RhCu2Al3 (P-3m1), (11-20) surface, 6.3 Å film by GGA-PBEsol -> DOS near EF (about ±0.2 eV) 0.391 states/eV per atom
orthorhombic MgScGaSe4 (#16) by r²SCAN -> bulk elastic modulus 37 GPa
rhombohedral Ta4VCrC4 (#166), neutral vacancy on the carbon sublattice (v_C) (next to 3 Ta and 3 V), 40-atom supercell, referenced to the pure elements by r²SCAN -> defect formation energy 1.67 eV
(001)-oriented monoclinic CsTlF2 surface (#12), 10.8 Å thick by r²SCAN+D4 (remark: doubtful: it includes the strain energy of another functional's geometry) -> surface energy σ 0.39 J/m2
tetragonal TaW7 (#115) by vdW-DF-cx (remark: doubtful: it includes the strain energy of another functional's geometry) -> ΔH_mix from the Pm-3n end members Ta and W -27.08 meV/atom
MgMnNi2N (P4/mmm) by GGA-PBEsol -> DOS near EF (about ±0.4 eV) 0.721 states/eV per atom, spin polarization near EF -7.28 %, G_VRH 87.34 GPa, modulus of elasticity (Hill average) 223.8 GPa, single-crystal elastic constant C11 294.1 GPa, single-crystal elastic constant C12 106.1 GPa
orthorhombic AlB2PAs2 (#44), neutral vacancy on the arsenic sublattice (V_As), simulation box of 30 atoms by SCAN+rVV10 -> total magnetic moment per cell 1 Bohr magnetons, highest spin magnetic moment among all atomic sites 0.215 Bohr magnetons
(001)-oriented monoclinic RbAgS3 surface (#15), 10.5 Å thick by HSE -> mean distance to the closest neighbouring atom 2.384 Å, z_max − z_min of the slab's atomic positions 9.768 Å, smallest interatomic separation 2.070 Å
(110)-oriented tetragonal MnRu5Ga4 surface (#123), 8.4 Å thick by GGA-PBEsol -> surface energy σ 2.14 J/m2
hexagonal La2Cu9Mn3As7 (#174), gadolinium on the lanthanum site (Gd_La) (18-fold site), 1 in every 4 substituted by PBEsol+DMFT (remark: not the ground state) -> largest lasting magnetic moment of any d shell in the paramagnetic regime 3.637 Bohr magnetons, largest instantaneous d-shell moment m_inst 3.758 Bohr magnetons
Ag2Al2SO3 (C2) by MACE-MPA-0 (machine-learned potential) (remark: doubtful: the cell and its end members may not have kept one structure) -> excess enthalpy over a mechanical mixture of I-42d AgAlS2 and I-42d AgAlO2 -10.07 meV/atom
(001)-oriented orthorhombic MnRhP surface (#62), 10.5 Å thick by HSE (remark: doubtful: it includes the strain energy of another functional's geometry) -> surface energy σ 1.40 J/m2
tetragonal La2NbIr4Ge3 (#115), neutral vacancy on the lanthanum sublattice (V_La), 30-atom supercell, referenced to the pure elements by HSE (remark: doubtful: it includes the strain energy of another functional's geometry) -> defect formation energy 4.78 eV
(100)-oriented tetragonal FeCoPd2 surface (#139), 7.5 Å thick by HSE (remark: doubtful: the cells may be in different spin or electronic states, so their differences needn't come from the stated change) -> work function 4.40 eV
rhombohedral Y2CBr2 (#166), sheet, layer count 1 by HSEsol+SOC -> theoretical lowest direct bandgap 1.644 eV, directionally averaged hole effective mass (harmonic mean) 0.675 m_e
hexagonal ZrCoHg (#189) by MACE-MPA-0 (machine-learned potential) -> bulk elastic modulus 134 GPa
antiferrodistortive strontium titanium oxide, rhenium on the strontium site (Re_Sr), 1 in every 8 substituted by GGA-PBEsol -> cell length a 5.468 Å, unit-cell parameter c 7.775 Å, average nearest-neighbor distance at the 12-coordinate dopant site 2.655 Å, lattice volume change on a per-atom basis -1.116 %
(11-20)-oriented trigonal Ga3AlPSb3 surface (#156), 4.2 Å thick by r²SCAN -> ionization potential (IP) 5.48 eV
triclinic CuZn3InS5 (#1), gallium on the indium site (Ga_In) (site 1 of 2), 1 in every 4 substituted by PET-OMat-S (machine-learned potential) -> substitution energy E_sub -0.28 eV
tetragonal Na4NpO5 (#87), neutral vacancy on the oxygen sublattice (V_O) (5-fold site), 30-atom supercell, referenced to the pure elements by r²SCAN (remark: doubtful: it includes the strain energy of another functional's geometry) -> defect formation energy 4.88 eV
(010)-oriented monoclinic Pd2Au3Sn2 surface (#12), 3.5 Å thick by HSE (remark: doubtful: it includes the strain energy of another functional's geometry) -> surface energy σ 0.94 J/m2
beta-magnesium molybdate (#12), titanium on the magnesium site (Ti_Mg) (site 2 of 2), 1 in every 4 substituted by GGA-PBEsol -> total magnetic moment per cell 2 Bohr magnetons, highest spin magnetic moment among all atomic sites 0.761 Bohr magnetons
Co2ZrSi2 (I4/mmm) by rev-vdW-DF2 -> DOS near EF (about ±0.4 eV) 0.586 states/eV per atom
monoclinic V3Mo5N8 (#10), neutral vacancy on the vanadium sublattice (v_V) (site 1 of 2), simulation box of 32 atoms by r²SCAN -> DOS near EF (about ±0.4 eV) 0.302 states/eV per atom, spin polarization near EF -3.69 %, total magnetic moment per cell 0.156 Bohr magnetons, highest spin magnetic moment among all atomic sites 1.381 Bohr magnetons
WMo3S4Te4 (Pmm2), neutral Te vacancy (next to 2 Mo and 1 W), 24-atom cell by r²SCAN+rVV10 -> average nearest-neighbor outward relaxation at the defect site -0.075 Å, maximum change in position of a host atom 0.088 Å
monoclinic Hg4TeSO8 (#3), sheet, number of layers: 2 by r²SCAN+D3(BJ) -> cleavage energy Ecl 0.83 J/m2
Mn3Fe8Si5 (Pm-3m), neutral Si vacancy (site 2 of 3), 32-atom cell by HSE -> DOS near EF (about ±0.4 eV) 0.378 states/eV per atom, spin polarization near EF -27.72 %, total magnetic moment per cell 51.9 Bohr magnetons, highest spin magnetic moment among all atomic sites 3.190 Bohr magnetons
(110)-oriented orthorhombic MgScZr2 surface (#25), 7.7 Å thick by GGA-PBEsol -> DOS near EF (about ±0.2 eV) 1.371 states/eV per atom
monoclinic InGa3TeSe2S (#6) by PET-MAD-S 1.6+D3(BJ) (machine-learned potential) -> G_VRH 17.91 GPa, modulus of elasticity (Hill average) 45.00 GPa, ω_max(Γ) of the simulation cell 311.9 cm^-1, excess enthalpy over a mechanical mixture of P2/m Ga4TeSe2S and P2/m In4TeSe2S 19.41 meV/atom, Poisson's ratio (Voigt–Reuss–Hill average) 0.256
C49 TiSi2 (Cmcm), Pt substituting for Si (12-fold site), 1 in 20 by r²SCAN -> cell length a 3.558 Å, b-axis length 13.50 Å, unit-cell parameter c 3.592 Å, average nearest-neighbor distance at the 12-coordinate dopant site 2.795 Å, lattice volume change on a per-atom basis 1.347 %
triclinic VPO4F (#2) by HSE -> theoretical highest occupied to lowest unoccupied eigenvalue gap 2.824 eV, highest spin magnetic moment among all atomic sites 0.869 Bohr magnetons
cubic ZrIn6 (#225), magnesium on the indium site (Mg_In), 1 in every 24 substituted by GGA-PBEsol -> substitution energy E_sub -0.37 eV